DFT results

gaseous FeH(CO)4⁻, singlet, anion of: tetracarbonylhydridoiron; ωB97X-D3(BJ); largest C–Fe–H bond angle: 180 degrees